First-principles data

In1 S2 Ta1 (P6̄m2), r2SCAN structure
functional: LAK
ballistic-limit conductance per cross-sectional area, current crossing the (0001) plane: 0.204 ×10¹⁵ S/m²
ballistic-limit conductance per cross-sectional area, current crossing the (101̄0) plane: 0.400 ×10¹⁵ S/m²
ballistic-limit conductance per cross-sectional area, current crossing the (112̄0) plane: 0.397 ×10¹⁵ S/m²
ballistic-limit conductance per cross-sectional area, current crossing the (101̄1) plane: 0.401 ×10¹⁵ S/m²